Calculated properties

Formula, Space group, Case, Method, Remark, Calculated band gap Eg [eV], expt.
orthorhombic In2GaAs3, Imm2, on the lattice of In2GaSb3, HSEsol, -, 0.00, -
W2MoO9, Cmmm, -, RPBE, -, 0.30, -
tetragonal Ag3Al, I4/mmm, on the lattice of Hg3Al, DFT (PBE), -, 0.00, -
luzonite Ga3AlAs4, P-43m, at 4 GPa, GW (G0W0@PBE), -, 1.71, "Ga0.75Al0.25As (alloy, F-43m): band gap = 1.81 eV (film, 300 K, direct, reflectivity)"
orthorhombic K2Hf2O5, Pnna, "-2.25% biaxial strain in the (001) plane, other dimensions held", WC, -, 4.44, -
monoclinic TiSi2O6, C2, at 2.5 GPa, HSE06 hybrid DFT, -, 6.12, -
Ba2FeNbO6, Amm2, +1.6% biaxial strain in the (001) plane, DFT (PBE), -, 0.00, -
orthorhombic SiGe, Ama2, -2% uniaxial strain along [010], HSE06@PBE, "doubtful: the step to a band edge, which was taken from another method's bands, may not hold here", 0.71, "Si0.5Ge0.5 (alloy, amorphous): optical gap = 1.45 eV (film, hydrogenated a-Si,Ge:H, about 50 at.% Ge, glow discharge, Tauc plot)"